{"compound": "K3Sc2CrSe6", "space_group": "No. 12", "method": "r2SCAN+rVV10 shifted to the HSE06 gap", "onset of direct absorption at 10 per μm [eV]": 2.89}
{"compound": "Li2HgCl4", "space_group": "No. 111", "method": "r2SCAN+rVV10", "quadrupole coupling size (Hg) [MHz]": 24.1, "highest NQR line (Hg) [MHz]": 12.0}
{"compound": "OsBr2Cl2", "space_group": "No. 65", "method": "r2SCAN + spin-orbit coupling", "magnetic anisotropy constant [MJ/m³]": 0.48, "magnetic anisotropy energy [meV per magnetic atom]": 0.38}
{"compound": "KSn4(PO4)3", "space_group": "R3c", "system": "at 300 K", "method": "r2SCAN meta-GGA", "frequency below which heat is carried (90%) [cm-1]": 98}
{"compound": "K4HgBr6", "space_group": "P4/mnc", "method": "r2SCAN+rVV10", "field gradient Vzz (Hg) [×10²¹ V/m²]": -36.9, "field gradient's asymmetry (Hg)": 0.00}
{"compound": "Sr3PtAg3", "space_group": "No. 12", "method": "r2SCAN meta-GGA", "field gradient Vzz (Pt) [×10²¹ V/m²]": 17.4, "field gradient's asymmetry (Pt)": 0.47}
{"compound": "MnFe2", "space_group": "No. 139", "method": "r2SCAN + spin-orbit coupling", "orbital moments (spins along c, Mn) [μB]": 0.006, "orbital moments (spins along c, Fe) [μB]": 0.053, "orbital moments (spins along a, Mn) [μB]": 0.006, "orbital moments (spins along a, Fe) [μB]": 0.048}
{"compound": "W53Y47 amorphous alloy", "method": "r2SCAN meta-GGA", "remark": "a learned potential made the glass; the density missed its lab check", "Young's modulus [GPa]": 60.785}
{"compound": "MnCoSn4", "space_group": "No. 97", "method": "r2SCAN + spin-orbit coupling", "orbital moments (spins along c, Mn) [μB]": 0.025, "orbital moments (spins along a, Mn) [μB]": 0.032}
{"compound": "Sr2BiScO6", "space_group": "No. 14", "system": "holes in the valence band", "method": "r2SCAN + spin-orbit coupling", "highest power factor over relaxation time (300 K) [×10¹⁰ W/(m K² s)]": 25, "highest power factor over relaxation time (600 K) [×10¹⁰ W/(m K² s)]": 31, "highest power factor over relaxation time (900 K) [×10¹⁰ W/(m K² s)]": 34}
{"compound": "Mg6Ni16As7", "space_group": "No. 225", "method": "r2SCAN meta-GGA", "permittivity at 633 nm (ε1)": 0.07}
{"compound": "Cr2Pt9Ag", "space_group": "No. 123", "method": "r2SCAN + spin-orbit coupling", "magnetic anisotropy constant [MJ/m³]": -0.22, "magnetic anisotropy energy [meV per magnetic atom]": -0.12}
{"compound": "YbNiIr", "space_group": "Imma", "method": "r2SCAN meta-GGA", "quadrupole coupling size (Ir) [MHz]": 453, "highest NQR line (Ir) [MHz]": 229}
{"compound": "BaAgAuTe2", "space_group": "No. 67", "system": "gold-197 Mössbauer spectra", "method": "r2SCAN+rVV10", "quadrupole splitting (Au) [mm/s]": -3.95, "field gradient Vzz (Au) [×10²¹ V/m²]": -35.8, "field gradient's asymmetry (Au)": 0.51}
{"compound": "Pt2IrO6", "space_group": "C2/m", "system": "193Ir Mössbauer spectrum", "method": "r2SCAN+rVV10", "quadrupole splitting (Ir) [mm/s]": 5.43, "field gradient Vzz (Ir) [×10²¹ V/m²]": 35.0, "field gradient's asymmetry (Ir)": 0.20}
{"compound": "indium(III) sulfide (In2S3)", "space_group": "No. 167", "system": "Mn replacing In (Mn_In), in the growth that favours it most", "method": "r2SCAN with HSE06 band edges", "formation energy with Fermi level in mid gap [eV]": 0.74}